Ni at the Σ13(431)[-111] symmetric tilt GB in bcc Mo, with 0.99 solute atoms per square nanometre by PBEsol (remark: the same calculation in r2SCAN missed its lab check) → energy change on moving the solute from its most stable bulk Mo site to the most stable segregation site (negative if bound) -1.00 eV